Simulation summary

Formula, Space group, System, Theory, Result
rhombohedral perovskite BiAlO3, -, shear strain of +3.6% between the [0001] and [1-100] directions, PET-OMAD-S (machine-learned potential), E_strain 2.952 meV per atom; τ_shear 2.331 GPa
GaAlAs2, "Cm, monoclinic", +0.8% strain applied along the [100] axis, MACE-MPA-0+D3(BJ) (machine-learned potential), E_strain 0.529 meV per atom; stress along the uniaxial loading direction (positive for tension) 0.930 GPa